Q: What does LDA give for Fe substituting for Ni (site 2 of 2) in Ni2CuAl4 in C2/m (25% Fe) (remark: doubtful)?
A: The density of states within about 0.4 eV of the Fermi level is 0.345 states/eV per atom.

Q: What does PBEsol give for As_O (site 2 of 2) in Cu4O3 in I41/amd (16.7% As doping)?
A: The density of states within about 0.4 eV of the Fermi level is 0.416 states/eV per atom, the net spin moment of the cell is 0.000 μB and the largest spin moment on one atom is 0.000 μB.

Q: What does OFR2 give for O_F in FeZrF6 in Fm-3m (16.7% O doping)?
A: The density of states within about 0.4 eV of the Fermi level is 0.034 states/eV per atom, the spin polarisation near the Fermi level is -34.40 %, the net spin moment of the cell is 5 μB and the largest spin moment on one atom is 4.103 μB.

Task: estimate the r²SCAN result for Pt_Ir (4-fold site) in Mg2Ir5AlB2 in P4/mbm (on 1 of 20 sublattice sites).
Answer: density of states within about 0.4 eV of the Fermi level 0.244 states/eV per atom

Task: estimate the HSE06 result for Zn_Ni (site 3 of 4) in Ni4Cu3Al7 in Amm2 (12.5% Zn doping).
Answer: density of states within about 0.4 eV of the Fermi level 0.202 states/eV per atom

Task: estimate the HSE06 result for Zn_Ga (8-fold site) in Au8Ga3Sn2 in C2/m (on 1 of 6 sublattice sites).
Answer: density of states within about 0.4 eV of the Fermi level 0.266 states/eV per atom

Task: estimate the r2SCAN+SOC result for VRh in P4/mmm.
Answer: density of states within about 0.4 eV of the Fermi level 1.045 states/eV per atom

Task: estimate the r²SCAN result for Ni_Au (next to 3 Au) in La2Au3Cu in Pmm2 (on 1 of 12 sublattice sites).
Answer: density of states within about 0.4 eV of the Fermi level 0.668 states/eV per atom

Task: estimate the PBEsol result for Hf substituting for Mo (site 2 of 2) in WMo4Rh5 in P4/mmm (25% Hf).
Answer: density of states within about 0.4 eV of the Fermi level 0.689 states/eV per atom

Task: estimate the r²SCAN result for LuScPd2 in Immm.
Answer: density of states within about 0.4 eV of the Fermi level 0.582 states/eV per atom

Q: What does HSE06 give for a neutral B vacancy (site 2 of 4) in GaB4P4Sb in Imm2 (50-atom cell)?
A: The density of states within about 0.4 eV of the Fermi level is 0.057 states/eV per atom.

Q: What does r2SCAN+SOC give for neutral Sb_In (site 1 of 2) in Pd12In3Sb in P4/mmm (calculated in a cell of 32 atoms)?
A: The density of states within about 0.4 eV of the Fermi level is 0.518 states/eV per atom.

Q: What does HSE06 give for In4GeS3 in Pmmn?
A: The density of states within about 0.4 eV of the Fermi level is 0.214 states/eV per atom.

Q: What does PBEsol give for Nb_V in TaVPt6 in P4/mmm (on 1 of 4 sublattice sites)?
A: The density of states within about 0.4 eV of the Fermi level is 0.808 states/eV per atom, the spin polarisation near the Fermi level is 55.78 %, the net spin moment of the cell is 7.906 μB and the largest spin moment on one atom is 2.068 μB.

Q: What does r²SCAN give for Au_Pd in Pd2NiZn in Fm-3m (on 1 of 16 sublattice sites) (remark: doubtful: the cells may be in different spin or electronic states, so their differences needn't come from the stated change)?
A: The density of states within about 0.4 eV of the Fermi level is 0.663 states/eV per atom, the spin polarisation near the Fermi level is -63.53 %, the net spin moment of the cell is 6.757 μB and the largest spin moment on one atom is 0.833 μB.

Q: What does LDA give for W_Co in Co2AlSi2 in P-3m1 (on 1 of 12 sublattice sites)?
A: The density of states within about 0.4 eV of the Fermi level is 0.407 states/eV per atom.